Computed values

HSE06 gives ZrNbP [I4/mmm, No. 139] a Hill shear modulus of 67.47 GPa, a Young's modulus (Voigt–Reuss–Hill average) of 179.9 GPa, a C11 of 217.5 GPa, a C12 of 192.9 GPa, a C13 of 113.5 GPa and a C33 of 345.3 GPa.
PET-OMat-S (machine-learned potential) predicts that Lu3SeP2 [Immm] has a Hill shear modulus of 59.59 GPa, a Young's modulus (Voigt–Reuss–Hill average) of 146.7 GPa, a Poisson's ratio (Voigt–Reuss–Hill average) of 0.231, a polycrystalline P-wave velocity of 4.464 km/s, a polycrystalline transverse sound velocity of 2.641 km/s and a Debye temperature ΘD from the average sound velocity of 312.9 K.
MACE-MPA-0 (machine-learned potential) gives Ca₃ZnO [Pm3̄m, No. 221] a Hill shear modulus of 26.88 GPa, a Young's modulus (Voigt–Reuss–Hill average) of 67.14 GPa, a C11 of 66.05 GPa, a C12 of 33.84 GPa, a C44 of 37.89 GPa and a Poisson's ratio (Voigt–Reuss–Hill average) of 0.249.
PBEsol gives NaLi₃Cl₂I₂ [C2, No. 5] a Hill shear modulus of 4.01 GPa, a Young's modulus (Voigt–Reuss–Hill average) of 11.19 GPa, a largest normal-mode wavenumber at the simulation cell's Brillouin-zone center of 372.3 1/cm, a mixing energy relative to Li₂ClI and Na₂ClI in the I4̄2d structure of 1.141 meV/atom, a Poisson's ratio (Voigt–Reuss–Hill average) of 0.394 and a polycrystalline P-wave velocity of 2.879 km/s.
MACE-MPA-0 (machine-learned potential) gives ordered Rb₀.₅K₀.₅O [C2/c, No. 15] a Hill shear modulus of 10.92 GPa, a Young's modulus (Voigt–Reuss–Hill average) of 29.08 GPa, a largest normal-mode wavenumber at the simulation cell's Brillouin-zone center of 789.6 1/cm, a Poisson's ratio (Voigt–Reuss–Hill average) of 0.332, a polycrystalline P-wave velocity of 3.818 km/s and a polycrystalline transverse sound velocity of 1.915 km/s.
SevenNet-l3i5 (machine-learned potential) gives Ba₂CaSe₃ [P3̄m1, No. 164] a Hill shear modulus of 18.62 GPa, a Young's modulus (Voigt–Reuss–Hill average) of 47.84 GPa, a C11 of 59.67 GPa, a C12 of 24.52 GPa, a C13 of 26.53 GPa and a C33 of 58.46 GPa.
PBEsol gives CdHg₆Te₇ [R3m, No. 160] a Hill shear modulus of 14.11 GPa, a Young's modulus (Voigt–Reuss–Hill average) of 38.05 GPa, a C11 of 65.43 GPa, a C12 of 32.64 GPa, a C13 of 28.06 GPa and a C33 of 69.26 GPa.
PET-OMat-S (machine-learned potential) predicts that Hg₂Mg₂Se₃Te [P4̄m2, No. 115] has a Hill shear modulus of 13.46 GPa, a Young's modulus (Voigt–Reuss–Hill average) of 36.37 GPa, a C11 of 65.50 GPa, a C12 of 24.42 GPa, a C13 of 34.82 GPa and a C33 of 48.24 GPa.
MACE-MPA-0 (machine-learned potential) predicts that KAuP₂ [Cm, No. 8] has a Hill shear modulus of 13.76 GPa, a Young's modulus (Voigt–Reuss–Hill average) of 35.89 GPa, a Poisson's ratio (Voigt–Reuss–Hill average) of 0.305, a polycrystalline P-wave velocity of 3.274 km/s, a polycrystalline transverse sound velocity of 1.735 km/s and a Debye temperature ΘD from the average sound velocity of 192.3 K.
PET-MAD-S 1.6 (machine-learned potential) gives Y₄AsBiSb₂ [Cmmm, No. 65] a Hill shear modulus of 36.68 GPa, a Young's modulus (Voigt–Reuss–Hill average) of 90.72 GPa, a largest normal-mode wavenumber at the simulation cell's Brillouin-zone center of 170.8 1/cm, a mixing energy relative to Y₄AsSb₃ and Y₄AsBi₃ in the Cmmm structure of 0.327 meV/atom, a Poisson's ratio (Voigt–Reuss–Hill average) of 0.237 and a polycrystalline P-wave velocity of 4.093 km/s.
When LiH (Fm-3m) is measured, the shear modulus is 35.6 GPa (polycrystal, 298 K, 7Li isotope, ultrasound), the Young's modulus is 77.6 GPa (polycrystal, 298 K, 7Li isotope, ultrasound), the Poisson's ratio is 0.089 (polycrystal, 298 K, 7Li isotope, Voigt average of single-crystal constants, ultrasound), the longitudinal speed of sound is 10.05 km/s (polycrystal, 298 K, 7Li isotope, ultrasound) and the transverse speed of sound is 6.75 km/s (polycrystal, 298 K, 7Li isotope, ultrasound). PET-OMAD-S (machine-learned potential) gives LiH [Fm-3m] a Hill shear modulus of 37.76 GPa, a Young's modulus (Voigt–Reuss–Hill average) of 84.75 GPa, a largest normal-mode wavenumber at the simulation cell's Brillouin-zone center of 1030 1/cm, a Poisson's ratio (Voigt–Reuss–Hill average) of 0.122, a polycrystalline P-wave velocity of 10.18 km/s and a polycrystalline transverse sound velocity of 6.681 km/s.
Experiment gives Ga0.5Al0.5Sb (alloy, F-43m) a Knoop hardness of 335 kgf/mm², or 3.29 GPa (polycrystal). r2SCAN gives ordered Ga₀.₅Al₀.₅Sb [P2/m, No. 10] a Hill shear modulus of 30.74 GPa, a Young's modulus (Voigt–Reuss–Hill average) of 77.00 GPa, a Poisson's ratio (Voigt–Reuss–Hill average) of 0.253, an empirically estimated Vickers hardness of 4.641 GPa, a polycrystalline P-wave velocity of 4.417 km/s and a polycrystalline transverse sound velocity of 2.541 km/s.
PBEsol predicts that ordered InP₀.₆₂₅Sb₀.₃₇₅ [Pm, No. 6] has a Hill shear modulus of 25.32 GPa, a Young's modulus (Voigt–Reuss–Hill average) of 65.87 GPa, a Poisson's ratio (Voigt–Reuss–Hill average) of 0.301, an empirically estimated Vickers hardness of 3.823 GPa, a polycrystalline P-wave velocity of 4.121 km/s and a polycrystalline transverse sound velocity of 2.199 km/s.
PET-OMAD-S (machine-learned potential) predicts that Ba₄Zn [I4/m, No. 87] has a Hill shear modulus of 6.97 GPa, a Young's modulus (Voigt–Reuss–Hill average) of 16.82 GPa, a C11 of 15.56 GPa, a C12 of 7.92 GPa, a C13 of 3.38 GPa and a C33 of 26.16 GPa.
PET-OMAD-S+D3(BJ) (machine-learned potential) gives Cd₃HgS₃Se [P3m1, No. 156] a Hill shear modulus of 13.79 GPa, a Young's modulus (Voigt–Reuss–Hill average) of 38.55 GPa, a C11 of 82.23 GPa, a C12 of 57.29 GPa, a C13 of 47.40 GPa and a C33 of 95.16 GPa.
PET-OMAD-S (machine-learned potential) predicts that Ba₂CN₂Cl₂ [C2/m, No. 12] has a Hill shear modulus of 11.40 GPa, a Young's modulus (Voigt–Reuss–Hill average) of 31.07 GPa, a Poisson's ratio (Voigt–Reuss–Hill average) of 0.363, a polycrystalline P-wave velocity of 3.741 km/s, a polycrystalline transverse sound velocity of 1.734 km/s and a Debye temperature ΘD from the average sound velocity of 201.2 K.
PET-MAD-S 1.6 (machine-learned potential) predicts that In2AlGaTe2Se2 [P1] has a Hill shear modulus of 11.82 GPa, a Young's modulus (Voigt–Reuss–Hill average) of 29.81 GPa, a largest normal-mode wavenumber at the simulation cell's Brillouin-zone center of 379.0 1/cm, a mixing energy relative to In₂AlGaSe₄ and In₂AlGaTe₄ in the Cm structure of 5.309 meV/atom, a Poisson's ratio (Voigt–Reuss–Hill average) of 0.261 and a polycrystalline P-wave velocity of 2.674 km/s.
MACE-MPA-0 (machine-learned potential) gives Rb₂AuCuTe₂ [P6̄m2, No. 187] a Hill shear modulus of 15.64 GPa, a Young's modulus (Voigt–Reuss–Hill average) of 39.34 GPa, a C11 of 76.28 GPa, a C12 of 34.81 GPa, a C13 of 7.55 GPa and a C33 of 29.90 GPa.
MACE-MPA-0 (machine-learned potential) gives CsRbLi2Sn2S4 [Cm] a Hill shear modulus of 4.44 GPa, a Young's modulus (Voigt–Reuss–Hill average) of 12.03 GPa, a Poisson's ratio (Voigt–Reuss–Hill average) of 0.356, a polycrystalline P-wave velocity of 2.444 km/s, a polycrystalline transverse sound velocity of 1.157 km/s and a Debye temperature ΘD from the average sound velocity of 124.8 K.
PBEsol gives RbKSeS [P3m1, No. 156] a Hill shear modulus of 9.38 GPa, a Young's modulus (Voigt–Reuss–Hill average) of 23.73 GPa, a C11 of 35.28 GPa, a C12 of 18.10 GPa and a C13 of 7.77 GPa.
PET-OMat-S (machine-learned potential) predicts that Ca2CdSO6 [R-3] has a Hill shear modulus of 39.89 GPa, a Young's modulus (Voigt–Reuss–Hill average) of 108.1 GPa, a Poisson's ratio (Voigt–Reuss–Hill average) of 0.355, a polycrystalline P-wave velocity of 6.222 km/s, a polycrystalline transverse sound velocity of 2.948 km/s and a Debye temperature ΘD from the average sound velocity of 436.2 K.
PBEsol gives GaAl₂N₃ [Cmc2₁, No. 36] a Hill shear modulus of 115.3 GPa, a Young's modulus (Voigt–Reuss–Hill average) of 289.7 GPa, a Poisson's ratio (Voigt–Reuss–Hill average) of 0.256, an empirically estimated Vickers hardness of 17.41 GPa and a polycrystalline P-wave velocity of 9.082 km/s.
MACE-MPA-0 (machine-learned potential) predicts that Ag₃Si [Cmmm, No. 65] has a Hill shear modulus of 20.03 GPa, a Young's modulus (Voigt–Reuss–Hill average) of 55.58 GPa, a Poisson's ratio (Voigt–Reuss–Hill average) of 0.388, a polycrystalline P-wave velocity of 3.583 km/s, a polycrystalline transverse sound velocity of 1.535 km/s and a Debye temperature ΘD from the average sound velocity of 200.2 K.
MACE-MPA-0+D3(BJ) (machine-learned potential) gives BeZn₅S₄Se₂ [P3m1, No. 156] a Hill shear modulus of 32.31 GPa, a Young's modulus (Voigt–Reuss–Hill average) of 85.21 GPa, a C11 of 123.5 GPa, a C12 of 62.93 GPa, a C13 of 45.89 GPa and a C33 of 149.1 GPa.
optB88-vdW gives Rb₄HIBr₂ [P2/m, No. 10] a Hill shear modulus of 6.71 GPa, a Young's modulus (Voigt–Reuss–Hill average) of 17.26 GPa, a Poisson's ratio (Voigt–Reuss–Hill average) of 0.286, a polycrystalline P-wave velocity of 2.643 km/s and a polycrystalline transverse sound velocity of 1.447 km/s.
PET-OMat-S (machine-learned potential) predicts that TaPt [R3̄m, No. 166] has a Hill shear modulus of 65.94 GPa, a Young's modulus (Voigt–Reuss–Hill average) of 179.3 GPa, an energy per atom referenced to the P4/mmm structure of 298.6 meV/atom, a Poisson's ratio (Voigt–Reuss–Hill average) of 0.360, a polycrystalline P-wave velocity of 4.013 km/s and a polycrystalline transverse sound velocity of 1.878 km/s.
PBEsol predicts that CdGaSn₂ [P4/mmm, No. 123] has a Hill shear modulus of 3.74 GPa, a Young's modulus (Voigt–Reuss–Hill average) of 10.99 GPa, a C11 of 63.10 GPa, a C12 of 57.91 GPa, a C13 of 51.04 GPa and a C33 of 61.51 GPa.
PET-OMat-S (machine-learned potential) predicts that Cd₂HgZnS₄ [R3m, No. 160] has a Hill shear modulus of 19.07 GPa, a Young's modulus (Voigt–Reuss–Hill average) of 51.22 GPa, a C11 of 82.49 GPa, a C12 of 39.90 GPa, a C13 of 36.78 GPa and a C33 of 97.45 GPa.
PET-OMAD-S (machine-learned potential) predicts that Li2PtSb [F-43m] has a Hill shear modulus of 27.53 GPa, a Young's modulus (Voigt–Reuss–Hill average) of 74.50 GPa, a C11 of 93.81 GPa, a C12 of 79.82 GPa, a C44 of 62.17 GPa and a Poisson's ratio (Voigt–Reuss–Hill average) of 0.353.
Stillinger-Weber (force field) predicts that Cd₄ZnS₄Se [R3m, No. 160] has a Hill shear modulus of 40.23 GPa, a Young's modulus (Voigt–Reuss–Hill average) of 99.78 GPa, a C11 of 120.9 GPa, a C12 of 36.91 GPa, a C13 of 33.72 GPa and a C33 of 125.1 GPa.
PET-OMAD-S (machine-learned potential) gives MgNb₂B₆ [P6/mmm, No. 191] a Hill shear modulus of 182.7 GPa, a Young's modulus (Voigt–Reuss–Hill average) of 429.9 GPa, a C11 of 511.0 GPa, a C12 of 67.16 GPa, a C13 of 130.2 GPa and a C33 of 333.5 GPa.
PET-OMAD-S (machine-learned potential) gives Hg₂Cd₂SeTe₃ [Fmm2, No. 42] a Hill shear modulus of 12.35 GPa, a Young's modulus (Voigt–Reuss–Hill average) of 33.80 GPa, a Poisson's ratio (Voigt–Reuss–Hill average) of 0.368, a polycrystalline P-wave velocity of 2.938 km/s, a polycrystalline transverse sound velocity of 1.341 km/s and a Debye temperature ΘD from the average sound velocity of 140.5 K.